First-principles data

Calculations on NiSiTa [#216] (+2% biaxial strain in the (001) plane) with DFT-r2SCAN yield an in-plane ρλ product of 9.674 10⁻¹⁶ Ω m², a product of resistivity and electron mean free path along the c direction of 9.622 10⁻¹⁶ Ω m², a strain energy of 10.61 meV atom⁻¹ and an average in-plane stress (σxx + σyy)/2 (tensile > 0) of 5.645 GPa.

With DFT-PBEsol, we obtain for GaSc₂Ti [#123] (on the lattice of Sc2HfGa) an in-plane ρλ product of 10.46 10⁻¹⁶ Ω m² and a product of resistivity and electron mean free path along the c direction of 20.75 10⁻¹⁶ Ω m².

With SOGGA, we obtain for GaSbAs2 [R-3m] an in-plane ρλ product of 10.01 10⁻¹⁶ Ω m² and a product of resistivity and electron mean free path along the c direction of 9.035 10⁻¹⁶ Ω m².

Calculations on Ni2SnSb [P-6m2] (+2.4% biaxial strain in the (0001) plane, other dimensions held) with DFT-r2SCAN yield an in-plane ρλ product of 8.219 10⁻¹⁶ Ω m², a product of resistivity and electron mean free path along the c direction of 18.00 10⁻¹⁶ Ω m², a strain energy of 16.50 meV atom⁻¹ and an average in-plane stress (σxx + σyy)/2 (tensile > 0) of 6.203 GPa.